With r²SCAN, we obtain for the recoil ejection of Br from the surface of initially clean Al(110) with 17.8 Br atoms added per nm² (primary knock-on atom Br in the topmost position, 1 Br–Al bond to the slab, directed along the normal toward vacuum, 0.90 nm² cell, 0 K) a d(Br–Al) for the bond to the surface before the kick of 2.27 Å, a q_Bader of the kicked Br (before the kick) of -0.73 e and a mean Bader charge on the bonded Al neighbors before the kick of 2.27 e.